Calculated properties

r²SCAN run on dichromium phosphide [Fm-3m, cubic] (remark: doubtful) finished: orbital moment of the most magnetic element = -0.004 μB